Simulation summary

HSE06-D3(BJ)//r²SCAN+rVV10 run on Si(111), with one H on each top Si atom, etch step (*Si)GeCl3 + Cl(g) → *Si• + GeCl4(g) (Cl• breaking the last Ge-Si back bond, from the Ge side), 1.15 nm² cell (remark: this method missed its lab check on barriers; its electronic state is in doubt; semilocal DFT tends to lower or remove radicals' barriers) finished: activation energy Ea, referenced to the adsorbed state = 0.45 eV, reverse reaction barrier with the products still adsorbed = 1.39 eV
ωB97M-V//r²SCAN+rVV10 run on hydroxylated α-cristobalite SiO2(101) with 4.9 single silanols per nm², reaction O-Fe(iPr-amd)* + NH3 → O-Fe(NH2)* + HiPr-amd (co-reactant's ligand exchange; following O-H* + Fe(iPr-amd)2 → O-Fe(iPr-amd)* + HiPr-amd; the grafted Fe is bonded to one O and one OH of the surface; iPr-amd = N,N'-diisopropylacetamidinato), 1.63 nm² surface cell (remark: r2SCAN+rVV10 missed its lab check on barriers) finished: Ea (relative to the adsorbed state) = 0.96 eV, ΔE‡ measured from the infinitely separated reactants = 0.03 eV, reverse activation barrier measured from the adsorbed final state = 0.32 eV, effective energy barrier including the desorption step (largest climb from any state to any later state) = 2.13 eV
ωB97M-V//r²SCAN+rVV10 run on Ge(111) surface with H termination, reaction GeH4(g) + H* → GeH3* + H2(g) (exchange with a surface group; the molecule's Ge atom gives one of its own H atoms to the leaving group, and takes the surface's) at a surface Ge atom, 1.25 nm² surface cell (remark: not checked against measurements) finished: Ea (relative to the adsorbed state) = 2.25 eV, ΔE‡ measured from the infinitely separated reactants = 2.08 eV, reverse activation barrier measured from the adsorbed final state = 2.52 eV, effective energy barrier including the desorption step (largest climb from any state to any later state) = 2.25 eV
ωB97M-V//r²SCAN+rVV10 with a CCSD(T) cluster correction run on Si0.5Ge0.5(100), OH-terminated Si and H-terminated Ge in each dimer, on alternate sides of the row, etch step (*GeH)(*Si)2Si(OH) + HF(g) → (*GeH)(*Si)SiF(OH) + *SiH (HF breaking the Si-Si back bond), site Si initially bonded to O (1.66 Å), Si (2.35 Å), Si (2.37 Å) and Ge (2.47 Å), 1.22 nm² cell (remark: r2SCAN+rVV10 missed its lab check on barriers; one random arrangement of the alloy) finished: activation energy Ea, referenced to the adsorbed state = 2.00 eV, relative energy of the transition state, with the separated reactants as zero = 1.37 eV, reverse activation barrier, Ea,rev = 2.35 eV
ωB97M-V//r²SCAN+rVV10 run on β-Si3N4(0001) with surface densities of 6.0 NH2/nm² and 6.0 NH/nm², etch step (*N)2TiF2 + HF(g) + H2O(g) → (*N)TiF3 + *NH + H2O(g) (HF breaking the Ti-N back bond, with H2O as the proton's relay; once the site has reacted with 1 HF; Ti in place of the reacting Si atom; the site also has a dative bond to *NH2), 1.50 nm² surface cell (remark: r2SCAN+rVV10 missed its lab check on barriers) finished: activation energy Ea, referenced to the adsorbed state = 0.89 eV, relative energy of the transition state, with the separated reactants as zero = -0.39 eV, reverse reaction barrier with an intermediate as the initial state = 1.01 eV